Computed values

formula, case, functional, remark, result
"RuO4 on mono-Cl-terminated Si(100)-(2×1), both dimer atoms carrying one Cl each", "coverage 0.85 per nm², reacted: split into Ru (on Si) and 4 × O (on Si), 4 Ru-O bonds opened", HSE06-D3//r2SCAN+rVV10, not checked against measurements; other products may be lower, reactive adsorption energy from the gas (negative if exothermic) -8.43 eV
isolated neutral O–Si atom pair, "lowest electronic state found, classical scattering, repulsive part of the potential, vs. center-of-mass energy", scalar-relativistic MP2, not checked against measurements, momentum-transfer cross section (at 100 eV) 2.02 Å²; momentum-transfer cross section (at 300 eV) 1.06 Å²; momentum-transfer cross section (at 1000 eV) 0.442 Å²; momentum-transfer cross section (at 3000 eV) 0.174 Å²